DFT results

We ran LDA on ordered In₀.₆Ga₀.₄Te₀.₆Se₀.₄ (space group C2/m, monoclinic) and found that its DOS within ~0.2 eV of EF is 0.437 states/eV per atom. We ran GGA-PBEsol on the (111) surface of Ag3Zn (space group Pm-3m) (11.5 Å film) and found that its DOS within ~0.2 eV of EF is 0.312 states/eV per atom. We ran optB88-vdW on a (112̄0) slab of CSi₃ (space group P3m1, trigonal) (10.1 Å thick) and found that its DOS within ~0.2 eV of EF is 0.128 states/eV per atom. When IrCoGeSi (space group P21) is calculated with r²SCAN, the DOS within ~0.2 eV of EF is 0.311 states/eV per atom. When Si₂CGe (space group P3m1, trigonal) is calculated with optB88-vdW, the DOS within ~0.2 eV of EF is 0.226 states/eV per atom. We ran r²SCAN on the (11-20) surface of TiNbRu4Al2 (space group R-3m) (10.7 Å film) (remark: doubtful) and found that its DOS within ~0.2 eV of EF is 0.415 states/eV per atom. When ZrWC₂ (space group P6̄m2, hexagonal) is calculated with r²SCAN, the DOS within ~0.2 eV of EF is 0.149 states/eV per atom, the arithmetic mean of the Voigt and Reuss shear moduli is 157.1 GPa, the isotropic Young's modulus in the Voigt–Reuss–Hill (VRH) scheme is 401.7 GPa, the single-crystal elastic constant C11 is 554.9 GPa, the single-crystal elastic constant C12 is 190.0 GPa and the single-crystal elastic constant C13 is 147.9 GPa. We ran GGA-PBEsol on a film, in (101̄0) orientation, of MnNbAs₂ (approx. thickness 9 Å, P instead of the outermost As) and found that its DOS within ~0.2 eV of EF is 0.752 states/eV per atom, its spin polarization P close to the Fermi level is -25.31 % and its highest spin magnetic moment among all atomic sites is 3.216 μ_B. When a 2D form of NbWTe₄ (space group Cm, monoclinic) (1-layer slab) is calculated with LDA, the DOS within ~0.2 eV of EF is 0.683 states/eV per atom. We ran GGA-PBEsol on a (001) slab of W₂Mo (space group I4/mmm, tetragonal) (9.4 Å thick) and found that its DOS within ~0.2 eV of EF is 1.028 states/eV per atom. When a (100) slab of PtCu₂ (space group I4/mmm, tetragonal) (6.9 Å thick) is calculated with GGA-PBE, the DOS within ~0.2 eV of EF is 0.467 states/eV per atom. We ran r²SCAN on a (101) slab of AgAu (space group P4/mmm, tetragonal) (14.1 Å thick) and found that its DOS within ~0.2 eV of EF is 0.247 states/eV per atom. We ran PBE+D3(BJ) on a 2D form of PdTa₂Se₅ (space group Cmcm, orthorhombic) (2-layer slab) and found that its DOS within ~0.2 eV of EF is 0.184 states/eV per atom. When a (111) slab of CaF2-type cobalt disilicide (15.3 Å thick) is calculated with GGA-PBE, the DOS within ~0.2 eV of EF is 0.459 states/eV per atom. We ran PW91 on a (110) slab of LaNiSi (space group I4₁md, tetragonal) (7.4 Å thick) and found that its DOS within ~0.2 eV of EF is 0.713 states/eV per atom. We ran rev-vdW-DF2 on a (010) slab of W₃Ge₂Si₄ (space group Fmm2, orthorhombic) (6.9 Å thick) and found that its DOS within ~0.2 eV of EF is 0.724 states/eV per atom.